DFT results

[LDA on r2SCAN+rVV10 geometries] slab model of the tetragonal Hf0.5Zr0.5O2 (110) surface (P42/nmc, free-standing, 6 cation layers), indexed on a 3.6 × 3.6 × 5.2 Å cell, Hf and Zr in alternate planes, at +3% biaxial strain, bare, held to its symmetry (remark: not checked against measurements): energy of the corresponding bulk at the same strain with respect to unstrained monoclinic (P21/c) bulk = 212.5 meV per cation
[r2SCAN on r2SCAN+rVV10 geometries] slab model of the tetragonal HfO2 (100) surface (P42/nmc, free-standing, 8 cation layers), indices based on a 3.6 × 3.6 × 5.2 Å unit cell, -1.5% in-plane biaxial strain, no adsorbates (remark: not checked against measurements): energy of the corresponding bulk at the same strain with respect to unstrained monoclinic (P21/c) bulk = 169.8 meV per cation
[r2SCAN+rVV10] slab model of the tetragonal ZrO2 (001) surface (P42/nmc, free-standing, 6 cation layers), hkl for a 3.6 × 3.6 × 5.2 Å cell, ε_biax = +3%, bare, symmetry enforced (remark: not checked against measurements): energy of the corresponding bulk at the same strain with respect to unstrained monoclinic (P21/c) bulk = 166.0 meV per cation